According to ωB97M-V//r²SCAN+rVV10, the etch reaction InF3(s) + 2 HCOOH(g) → InF(HCOO)2(g) + 2 HF(g) of InF3(s) in R-3c (remark: only r2SCAN+rVV10 has a lab check's verdict) has an overall reaction energy, normalised to the number of atoms removed of 2.44 eV.
At the ωB97M-V//r²SCAN+rVV10 level, the reaction Hf* + 4 F* + SiBr4(g) → Hf vacancy + HfF3Br(g) + SiFBr3(g) at a top Hf atom (originally bonded to 6 F) on HfF4(100) (surface unit cell of 1.52 nm²) (remark: r2SCAN+rVV10 missed its lab check on which materials etch) shows an overall reaction energy, normalised to the number of atoms removed of 3.33 eV.
According to ωB97M-V//r²SCAN+rVV10, the reaction Zr* + 4 F* + 3 HCl(g) → ZrFCl3(g) + 3 HF(g) at the added Zr atom (originally bonded to 6 F) on (100) surface of β-ZrF4 with one ZrF4 unit added (surface unit cell of 1.54 nm²) (remark: r2SCAN+rVV10 missed its lab check on which materials etch) has an overall reaction energy, normalised to the number of atoms removed of 2.70 eV.
According to r²SCAN+rVV10, the reaction Sc* + 3 F* + 3 SiI4(g) → Sc vacancy + ScI3(g) + 3 SiFI3(g) at a top Sc atom (originally bonded to 5 F) on fivefold site of ScF3(100) (surface unit cell of 1.62 nm²) (remark: this method missed its lab check on which materials etch; the vacancy's form may be peculiar to r2SCAN+rVV10) has an overall reaction energy, normalised to the number of atoms removed of 4.31 eV.
At the RPBE//r²SCAN+rVV10 level, the etch reaction NiCl2(s) + CF3COOH(g) → NiCl(CF3COO)(g) + HCl(g) of NiCl2(s) in R-3m (remark: only r2SCAN+rVV10 has a lab check's verdict) shows an overall reaction energy, normalised to the number of atoms removed of 1.39 eV.
At the r²SCAN+rVV10 level, the reaction Al* + 3 F* + 2 pyridine(g) → Al vacancy + AlF3(py)2(g) (py = pyridine) at a top Al atom (originally bonded to 5 F) on α-AlF3(01-12) (CN = 5 site) (surface unit cell of 1.92 nm²) (remark: not checked against measurements) shows an overall reaction energy, normalised to the number of atoms removed of 2.79 eV.
According to ωB97M-V//r²SCAN+rVV10, the etch reaction 1/2 In2O3(s) + 3 Hacac(g) → In(acac)3(g) + 1.5 H2O(g) of In2O3(s) in Ia-3 (remark: only r2SCAN+rVV10 has a lab check's verdict) has an overall reaction energy, normalised to the number of atoms removed of -0.02 eV.
According to r²SCAN+rVV10, the reaction Zr* + 4 F* + pyridine(g) → Zr vacancy + ZrF4(py)(g) (py = pyridine) at a top Zr atom (originally bonded to 6 F) on (100) face of β-ZrF4 (surface unit cell of 1.54 nm²) (remark: not checked against measurements) has an overall reaction energy, normalised to the number of atoms removed of 2.32 eV.